Calculations on a sheet of titanium chromium chloride TiCrCl₆ with hybrid DFT (HSE06) yield an ionization potential of 7.1 eV. Calculations on the (010) surface of sodium thallium arsenide Na₂TlAs (space group #11) (11.3 Å film) with optB86b-vdW yield an ionization potential of 3.6 eV. Calculations on a sheet of MgCdI4 (space group P2/m) (1 layer) with DFT (r2SCAN) yield an ionization potential of 6.6 eV. Calculations on the (100) surface of Ra₂TeF₂ (space group #139) (4.4 Å film) with HLE16 yield an ionization potential of 4.2 eV.